HSE06 predicts that C on Si's site next to interstitial C in diamond cubic Si [Fd-3m] (charge -1, spin 1/2, about C2v symmetry, nucleus: Si with 4 Si at 2.34 to 2.35 Å, 4.43 Å from the atom with the most spin, mean of 4 alike) has an atomic spin population (Voronoi partitioning) of 0.013 electrons, a site-projected net spin of s character (PAW sphere) of 0.001 electrons and a PAW-sphere p spin population of the atom of 0.004 electrons.